Task: estimate the LDA result for BaIn2Po4 (No. 97).
Answer: largest normal-mode wavenumber at the simulation cell's Brillouin-zone center 166.4 1/cm

Task: estimate the GGA-PBEsol result for the (001) surface of ε-Cu3Sn (Pmmn) (9.6 Å film).
Answer: work function 4.42 eV

Q: What does HSE give for GeSi (No. 58)?
A: The calculated E_gap is 1.14 eV.
When Si0.5Ge0.5 (alloy, amorphous) is measured, the optical gap is 1.43 eV (film, hydrogenated a-Si,Ge:H, about 50 at.% Ge, magnetron sputtered, Tauc plot).

Q: What does r2SCAN+SOC give for Hf substituting for Y in YRhAu2 (P4/mmm) (1 in 8)?
A: The substitutional energy is 0.68 eV.

Task: estimate the rVV10 result for a Cl-on-S substitution (site 1 of 6) in MoS3TaTe (No. 6) (1-in-12 replacement).
Answer: density of states N(E) averaged over approximately EF ± 0.4 eV 0.499 states/eV per atom

Task: estimate the r2SCAN+D3(BJ) result for a Hf-on-Ti substitution (6-fold site) in LiO6ScTi2 (No. 146) (1-in-8 replacement).
Answer: substitutional energy -1.04 eV

Q: What does r²SCAN give for a neutral missing Ca atom (8-fold site) in Ca3Pt4Y (No. 139) (32 atoms per supercell)?
A: The mean outward NN displacement Δr around the defect is -0.263 angstrom and the maximum host-atom displacement is 0.264 angstrom.

Task: estimate the vdW-DF-cx result for the neutral Ar interstitial in F6MgMo (No. 148) (vs. pure elements, 32 atoms/cell) (remark: doubtful: it includes the strain energy of another functional's geometry).
Answer: ΔEf 0.82 eV